Calculated properties

Formula & Theory & Remark & 298 K reaction enthalpy [eV] \\
\hline
the reaction 3/2 ScCp2Cl(g) + SiH4(g) → ScSi(s) + 1/2 ScCl3(g) + 3 CpH(g) + 1/2 H2(g) & ωB97M(2) with measured sublimation enthalpies and rev-vdW-DF2's formation energy of the solid & the same calculation in ωB97M-V missed its lab check & 2.78 \\
reaction Ti(CH3)2Cp2(g) + 2 (CH3)3CNH2(g) → Ti(s) + 2 CpH(g) + 2 CH3C(CH3)NH(g) + 4 CH3(g) & ωB97M-V with measured sublimation enthalpies & this method missed its lab check & 10.37 \\
reaction NiCp(NO)(g) + 5/2 N2H4(g) → Ni(s) + 5 HCN(g) + 5 H2(g) + NO(g) & CCSD(T) with measured sublimation enthalpies & - & 3.70 \\
reaction Pt(MeCp)(CH3)3(g) + 13 O2(g) → Pt(s) + 9 CO2(g) + 8 H2O(g) & ωB97M(2) with measured sublimation enthalpies & the same calculation in ωB97M-V missed its lab check & -57.46 \\